Computed values

Within r2SCAN+U, tetragonal Mn2O4Sn in P4_322 is found to have a largest atomic magnetic moment of 4.20 μB, a J_s of 0.00 T and an E(lowest non-FM order) − E(FM) of -32 meV per magnetic atom. In the lab, Mn2O4Sn (spinel, Fd-3m) shows a saturation moment per atom of 0.05 μB.